Computed values

With PET-OMat-S (machine-learned potential), we obtain for MgCa in Pm3̄m, No. 221 (remark: without LO-TO splitting) a top zone-centre optical mode of 198 cm^-1.
Calculations on Ca3GeS4 in Pmm2 with DFT-LDA (remark: without LO-TO splitting) yield a top zone-centre optical mode of 299 cm^-1.